GGA-PBEsol gives Pd2CuIn4(10-11) surface (R-3m) (7.3 Å film) an E_vac − E_F of 4.1 eV. GGA-PBEsol gives TiCoCu2 (P4/mmm) (remark: doubtful: the cell and its end members may not have kept one structure) an E_mix (ref. TiCu3 and TiCo3, both Pm-3m) of -70.63 meV atom⁻¹. GGA-PBEsol predicts that BaAu(100) surface (Pnma) (12.4 Å film) has an E_vac − E_F of 2.1 eV. TM gives a neutral Hf vacancy in HfNi2ZnAl4 (I4/mmm) (32-atom cell, from the pure elements) (remark: doubtful: it includes the strain energy of another functional's geometry) an E_f of 3.1 eV. r²SCAN predicts that a neutral Pt-on-Co antisite defect (PtCo) in CoPtNi6 (P4/mmm) (32-atom cell, from the pure elements) (remark: doubtful: it includes the strain energy of another functional's geometry) has an E_f of -0.1 eV. r²SCAN predicts that Br at the Te position (BrTe) in Cs2TeI4 (I4/mmm) (1 in 4) has an a-axis lattice constant of 8.548 angstrom, a c-axis lattice parameter of 10.25 angstrom, an average bond length at the dopant site (4 nearest neighbors) of 3.036 angstrom and a ΔV_atom/V_atom of -1.005 %. WC predicts that the (100) surface of SrCa2Pd2 (P4/mbm) (15.8 Å film) has an E_vac − E_F of 1.8 eV. HSE predicts that Au5Cu (P-62m) has a calculated electronic band gap of 0.0 eV.